Computed values

cuprite Cu$_2$O, hydrogen at an interstitial site, net spin 0 μB at charge +1 and 1 μB at charge 0, in a metastable form at charge 0 by HSE06 => trap level E$_t$ − E$_v$ (+1/0) 1.23 eV, trap depth E$_c$ − E$_t$ (+1/0) 0.80 eV
NH2 on Te's site in free-standing monolayer 2H-MoTe2 by HSE06 (remark: the defect holds the carrier little better than the perfect sheet does; the same atoms are lower as another defect; such values missed their lab check) => trap level E$_t$ − E$_v$ (-1/-2) 1.85 eV, trap depth E$_c$ − E$_t$ (-1/-2) -0.28 eV, ε(-1/-2) vs. vacuum -3.36 eV
wurtzite GaN (No. 186), lithium–fluorine complex (Li$_\text{Ga}$–F$_\text{i}$), net spin 1 μB at charge 0 and 0 μB at charge -1 by r2SCAN (remark: the same atoms are lower as another defect; this method missed its lab check) => trap level E$_t$ − E$_v$ (0/-1) 0.54 eV, trap depth E$_c$ − E$_t$ (0/-1) 1.83 eV
zinc blende GaAs (No. 216), tantalum at the gallium position, in its lowest form at each charge by HSE06 => trap level E$_t$ − E$_v$ (+1/0) 0.57 eV, pressure coefficient of the energy separation from the VBM up to the (+1/0) level -7 meV/GPa, shift per unit pressure of the (+1/0) trap depth measured from the conduction band edge, E$_C$ − E$_T$ 124 meV/GPa
monoclinic HfO2 (P21/c), interstitial H next to interstitial O, net spin 1 μB at charge 0 and 0 μB at charge -1 by r2SCAN (remark: one charge is never the lowest (negative U); this method missed its lab check) => trap level E$_t$ − E$_v$ (0/-1) 0.96 eV, trap depth E$_c$ − E$_t$ (0/-1) 3.63 eV
MgAl2O4 spinel (Fd-3m), interstitial Au by HSE06 (remark: a lower state may be missing; spin-orbit coupling matters here, and is left out; less sure for a partly filled d or f shell; the host's gap may be too narrow; this method missed its lab check) => trap level E$_t$ − E$_v$ (+3/+2) 1.25 eV, trap depth E$_c$ − E$_t$ (+3/+2) 5.93 eV, trap level E$_t$ − E$_v$ (+2/+1) 1.62 eV, trap depth E$_c$ − E$_t$ (+2/+1) 5.56 eV, trap level E$_t$ − E$_v$ (+1/-1) 5.51 eV, trap depth E$_c$ − E$_t$ (+1/-1) 1.68 eV
Pb2ZrTiO6 (R3m), Co on Ti's site by r2SCAN with HSE06 band edges (remark: not converged with the cell's size; less sure for a partly filled d or f shell; the host's gap is unsure; this method missed its lab check) => trap level E$_t$ − E$_v$ (+4/+1) 0.42 eV, trap depth E$_c$ − E$_t$ (+4/+1) 3.46 eV
C (Fd-3m), Pd on C's site, net spin 3 μB at charge -1 and 2 μB at charge -2 by DD-r2SCAN => trap level E$_t$ − E$_v$ (-1/-2) 5.33 eV, trap depth E$_c$ − E$_t$ (-1/-2) 0.26 eV